First-principles data

## Ti2FeIr2PdZnGa in I212121
BLYP results
magnetization M: 0.0 Bohr magnetons per atom

## CrRh$_{3}$, (100) film, roughly 8 angstroms thick
DFT (LDA) results
magnetization M: 0.4 Bohr magnetons per atom

## FeRh$_{4}$Si$_{2}$(10$\bar{1}$1) surface in No. 166, film thickness 3.5 Å
hybrid DFT (HSE06) results
magnetization M: 0.7 Bohr magnetons per atom

## Sm2CN2O2, (11-20) film, about 10 Å thick
DFT-PBEsol results
magnetization M: 1.4 Bohr magnetons per atom

## RuZn$_{3}$, (100) film, approx. thickness 7 Å, Li instead of the outermost Zn
DFT (r2SCAN) results
magnetization M: 0.2 Bohr magnetons per atom

## Co8Fe3Ru3Ni2 in Fmm2
DFT-PBEsol results
magnetization M: 0.8 Bohr magnetons per atom

## Ba2NiB2O6 in C2/m, (100) surface, 12.3 Å film
DFT (r2SCAN) results
magnetization M: 0.2 Bohr magnetons per atom

## Co$_{3}$Al in No. 225
WC results
magnetization M: 1.0 Bohr magnetons per atom

## MoRuIr6Co4 in P-1
DFT (LDA) results
magnetization M: 0.1 Bohr magnetons per atom

## Cs$_{2}$NaFeH$_{6}$ in No. 164
optPBE-vdW results
magnetization M: 0.1 Bohr magnetons per atom

## Sc$_{2}$NiAs, (010) film, ~9 Å thick, indexed on the ordered crystal's axes, outermost Ni replaced by Pd
DFT-PBEsol results
magnetization M: 0.1 Bohr magnetons per atom

## CaCu$_{4}$Zn$_{4}$, (101) film, ~11 Å thick, indexed on the ordered crystal's axes, outermost Cu replaced by Mn
DFT (r2SCAN) results
magnetization M: 0.3 Bohr magnetons per atom

## TiMn$_{2}$O$_{6}$(10$\bar{1}$0) surface in No. 162, film thickness 12.4 Å
r2SCAN+rVV10 results
remark: not the ground state
magnetization M: 0.7 Bohr magnetons per atom

## neptunium(III) iodide (NpI$_{3}$) in No. 176
optPBE-vdW results
remark: not the ground state
magnetization M: 1.0 Bohr magnetons per atom

## CoPtCu$_{2}$ in No. 139
MS-B86bl results
magnetization M: 0.6 Bohr magnetons per atom

## FeCoAl$_{2}$, (110) film, approx. thickness 8 Å, Ir instead of the outermost Co
DFT-PBEsol results
remark: doubtful
magnetization M: 0.3 Bohr magnetons per atom